Computed values

PBE+U run on NaCdNi2F7 in Imma finished: lattice constant a = 7.251 Å, lattice constant b = 7.407 Å, lattice constant c = 10.38 Å
GGA-PBE run on InAlPAs in Pmm2, external pressure of 1 GPa finished: lattice constant a = 4.085 Å, lattice constant b = 4.114 Å, lattice constant c = 5.812 Å, density = 4.211 g/cm³, mean distance to the nearest neighbour = 2.463 Å
GGA-PBEsol run on HFeO2 in P-1, at 6 GPa finished: lattice constant a = 3.036 Å, lattice constant b = 3.745 Å, lattice constant c = 6.057 Å, density = 4.427 g/cm³, mean distance to the nearest neighbour = 1.554 Å, shortest distance from H to its first shell of neighbours = 1.196 Å [experimental value: HFeO2 (goethite, Pnma) at ambient pressure: density 4.37 g/cm³]
LDA run on MoRuCuAl6 in I4mm finished: lattice constant a = 3.976 Å, lattice constant c = 18.65 Å, density = 4.760 g/cm³, mean distance to the nearest neighbour = 2.490 Å
GGA-PBEsol run on FeCoPdAu in Pmmm finished: lattice constant a = 3.730 Å, lattice constant b = 3.799 Å, lattice constant c = 3.812 Å, density = 12.85 g/cm³, mean distance to the nearest neighbour = 2.662 Å, shortest distance from Co to its first shell of neighbours = 2.662 Å
GGA-PBE run on TiTa2Nb2N5 in R3m (remark: doubtful: the k-mesh, or the interpolation on it, may be too coarse) finished: lattice constant a = 3.084 Å, lattice constant c = 38.49 Å
GGA-PBEsol run on NbWTi2O8 in Immm finished: lattice constant a = 5.792 Å, lattice constant b = 6.617 Å, lattice constant c = 6.810 Å, density = 6.369 g/cm³, mean distance to the nearest neighbour = 1.970 Å
GGA-PBEsol run on Ba2ZrTiO6 in Pmm2, -2% biaxial strain in the (001) plane finished: lattice constant a = 4.020 Å, lattice constant b = 7.947 Å, lattice constant c = 4.243 Å, density = 6.243 g/cm³, mean distance to the nearest neighbour = 2.114 Å, shortest distance from Ti to its first shell of neighbours = 1.816 Å
PBE+U run on Gd3Au3As4 in I-43d finished: lattice constant a = 9.627 Å
GGA-PBEsol run on Mg2GeSiN4 in Pc, external pressure of 10 GPa finished: lattice constant a = 4.983 Å, lattice constant b = 5.285 Å, lattice constant c = 8.141 Å, density = 4.014 g/cm³, mean distance to the nearest neighbour = 1.816 Å, shortest distance from Mg to its first shell of neighbours = 2.015 Å
r²SCAN run on La3Si2 in P4/mbm, -0.8% biaxial strain in the (001) plane finished: lattice constant a = 7.873 Å, lattice constant c = 4.508 Å, density = 5.620 g/cm³, mean distance to the nearest neighbour = 2.896 Å, shortest distance from Si to its first shell of neighbours = 2.415 Å, longest distance from Si to its first shell of neighbours = 2.415 Å [experimental value: unstrained La3Si2 (P4/mbm): a = 7.87, c = 4.5 Å, density 5.633 g/cm³ (X-ray)]
GGA-PBE run on HfZr2N3 in P-3m1 finished: lattice constant a = 3.233 Å, lattice constant c = 15.89 Å, density = 9.304 g/cm³, mean distance to the nearest neighbour = 2.273 Å, shortest distance from Hf to its first shell of neighbours = 2.249 Å, longest distance from Hf to its first shell of neighbours = 2.258 Å
PBE+D3(BJ) run on Sn2GeSe6 in P-31m, external pressure of 4.5 GPa finished: lattice constant a = 6.455 Å, lattice constant c = 5.497 Å, density = 6.561 g/cm³, mean distance to the nearest neighbour = 2.618 Å, shortest distance from Se to its first shell of neighbours = 2.598 Å, longest distance from Se to its first shell of neighbours = 2.688 Å
GGA-PBEsol run on SrSiSb in R3, external pressure of 0.5 GPa finished: lattice constant a = 10.26 Å, lattice constant c = 11.36 Å, density = 4.574 g/cm³, mean distance to the nearest neighbour = 2.752 Å, shortest distance from Sr to its first shell of neighbours = 3.098 Å, longest distance from Sr to its first shell of neighbours = 3.749 Å
GGA-PBE run on Y3Mn4Ga4 in Immm finished: lattice constant a = 4.388 Å, lattice constant b = 6.689 Å, lattice constant c = 14.14 Å
GGA-PBEsol run on SnSiGe2 in P31m finished: lattice constant a = 7.121 Å, lattice constant c = 6.793 Å, density = 4.878 g/cm³, mean distance to the nearest neighbour = 2.455 Å
PBE+D3(BJ) run on LuLaTe6 in Amm2, +2.4% strain applied along the [100] axis finished: lattice constant a = 4.410 Å, lattice constant b = 4.249 Å, lattice constant c = 25.50 Å, density = 7.503 g/cm³, mean distance to the nearest neighbour = 3.110 Å, shortest distance from Lu to its first shell of neighbours = 3.114 Å
GGA-PBEsol run on CaZn2NSb in Pmmm, external pressure of 1.5 GPa finished: lattice constant a = 3.280 Å, lattice constant b = 4.908 Å, lattice constant c = 5.302 Å, density = 5.964 g/cm³, mean distance to the nearest neighbour = 2.313 Å, shortest distance from Ca to its first shell of neighbours = 2.454 Å
PBE+U run on LiCoMoO4 in P4122 finished: lattice constant a = 6.066 Å, lattice constant c = 8.539 Å
GGA-PBE run on Sr2HfSnO6 in C2/m, -1% (001) biaxial strain finished: lattice constant a = 9.917 Å, lattice constant b = 5.744 Å, lattice constant c = 5.829 Å, density = 6.941 g/cm³, mean distance to the nearest neighbour = 2.162 Å, shortest distance from Hf to its first shell of neighbours = 2.076 Å
GGA-PBE run on CaMnN2 in P63/mmc, +1.5% (11-20) biaxial strain finished: lattice constant a = 3.111 Å, lattice constant c = 10.78 Å, density = 4.574 g/cm³, mean distance to the nearest neighbour = 2.153 Å, shortest distance from Mn to its first shell of neighbours = 2.063 Å, longest distance from Mn to its first shell of neighbours = 2.093 Å
GGA-PBE run on Y2Sc3AlN6 in C2/m, external pressure of 10 GPa finished: lattice constant a = 5.574 Å, lattice constant b = 9.555 Å, lattice constant c = 5.551 Å, density = 5.075 g/cm³, mean distance to the nearest neighbour = 2.186 Å, shortest distance from N to its first shell of neighbours = 2.125 Å
GGA-PBEsol run on Pt3NiSi4 in Cmc21, -3% (001) biaxial strain finished: lattice constant a = 6.841 Å, lattice constant b = 11.39 Å, lattice constant c = 5.643 Å, density = 11.42 g/cm³, mean distance to the nearest neighbour = 2.342 Å, shortest distance from Ni to its first shell of neighbours = 2.307 Å
r²SCAN run on Ge2STe in Cm, at 8 GPa finished: lattice constant a = 6.912 Å, lattice constant b = 3.891 Å, lattice constant c = 12.72 Å, density = 6.040 g/cm³, mean distance to the nearest neighbour = 2.562 Å, shortest distance from S to its first shell of neighbours = 2.433 Å